Simulation summary

Crystal, Space group, Case, Method, Remark, E_surf [J m-2]
Y4TlS2, Cmcm, (012) surface, r²SCAN+rVV10, -, 1.2
Pd3Ca2, "Cmce, orthorhombic", (010) face, r²SCAN, -, 1.0
CrNb8Mo3O32, P1, "(100) surface, no spin", r²SCAN, -, 0.8
SnSr4O6, "R-3c, rhombohedral", (21-31) face, r²SCAN, -, 1.1
TiNaCsO3, "Cmcm, orthorhombic", (110) face, r²SCAN, -, 0.5
Cs3GeSe3, "C2/c, monoclinic", (111) face, r²SCAN+rVV10, -, 0.3
MnHfSi, "Pnma, orthorhombic", (112) face, r²SCAN, -, 2.1
spinel Ga2ZnO4, "Fd-3m, cubic", (110) face, r²SCAN, -, 1.6
ThPt2Al2, P4/nmm, (112) surface, r²SCAN, -, 1.4
Ga2Mn, "P-1, triclinic", (101) face, r²SCAN, -, 1.1
Au2TiAl, Fm-3m, (331) surface, GGA-PBEsol, -, 1.4
Ti2Ge, I4/mcm, (332) surface, r²SCAN, -, 2.1
Zn3Tl2F8, "C2/m, monoclinic", (100) face, r²SCAN+rVV10, -, 0.2
As2Se2S, "C2/m, monoclinic", (40-1) face, r²SCAN+rVV10, -, 0.3
TiLu2O5, "Cmcm, orthorhombic", (110) face, r²SCAN, -, 0.8
2H-MoTe2, P63/mmc, (0001) surface, r²SCAN+rVV10, -, 0.2
Mo6Co7, R-3m, (01-12) surface, r²SCAN, -, 2.8
Li13Ni9O22, P-1, (10-1) surface, r²SCAN, -, 1.0
Ru3Mn, "P63/mmc, hexagonal", (10-10) face, r²SCAN, -, 2.7
CoLa16O16Se3S8, "Cm, monoclinic", (001) face, r²SCAN, -, 0.8
BaAu2P4, Fddd, (001) surface, r²SCAN, may be polar, 0.8
BeSr2P2, "Cmc21, orthorhombic", (112) face, r²SCAN, -, 0.8
AlZn5La2, "Amm2, orthorhombic", (001) face, GGA-PBEsol, -, 1.1
RhMoP, "Pnma, orthorhombic", (210) face, r²SCAN, -, 1.9